| Formula | Space group | Case | Functional | Mean density of states in a window of roughly ±0.2 eV centred on E_F [states/eV per atom] |
|---|---|---|---|---|
| AlY2 | I4/mcm, no. 140 | with the lattice vectors of Y2Ga | DFT (LDA) | 1.544 |